DFT results

crystal & symmetry & functional & result \\
\hline
Rb$_{2}$TeS & #62 & r2SCAN+rVV10 & m$_{e}$* along a 1.1 m0; electron effective mass along the c axis 1.4 m0; m$_{e}$* along b 2.0 m0 \\
CuNiV$_{4}$O$_{12}$ & #5 & r2SCAN+U & m$_{e}$* along b 5.2 m0; electron effective mass at 17° from the a axis 12 m0; electron effective mass m$_{e}$* at 17° from the (001) normal 14 m0 \\
Sr$_{2}$LaTaN$_{4}$ & #31 & DFT (r2SCAN) & electron effective mass along the c axis 0.68 m0; m$_{e}$* along b 1.1 m0; m$_{e}$* along a 1.5 m0 \\
Na2Li2PbO4 & C2/m & DFT (r2SCAN) & electron effective mass m$_{e}$* at 8° from the (001) normal 0.39 m0; m$_{e}$* along b 0.41 m0; electron effective mass at 8° from the a axis 0.49 m0 \\
Sr$_{3}$AlN$_{3}$ & #14 & DFT (r2SCAN) & m$_{e}$* along b 0.29 m0; electron mass 16° off the c-axis 0.31 m0; electron eff. mass (16° off the (100) normal) 0.34 m0 \\
Ca$_{4}$Ta$_{2}$O$_{9}$ & #165 & DFT (r2SCAN) & electron mass m* in the basal (ab) plane 7.8 m0; electron effective mass along the c axis 3.5 m0 \\
MgCu$_{2}$P$_{4}$ & #70 & DFT (r2SCAN) & m$_{e}$* along b 0.15 m0; electron effective mass along the c axis 0.21 m0; m$_{e}$* along a 0.31 m0 \\
RbPt2Se3 & R-3m & r2SCAN+rVV10 & electron mass m* in the basal (ab) plane 0.33 m0; electron effective mass along the c axis 0.66 m0 \\